{"compound": "a-InGaZnO₄ obtained at a quenching rate of 270 K ps⁻¹", "system": "O atom (bonded to 1 In and 3 Zn; 3.84 Å from the defect) at interstitial H (charge +1; as a hydroxyl; nearest metals Zn at 2.2 Å, Ga at 2.4 Å, Zn at 2.6 Å, Zn at 2.7 Å and In at 2.7 Å)", "method": "r2SCAN", "remark": "such values missed their lab check; a learned potential made the glass", "quadrupole coupling C_Q of ¹⁷O [MHz]": 1.64, "field-gradient asymmetry η": 0.24}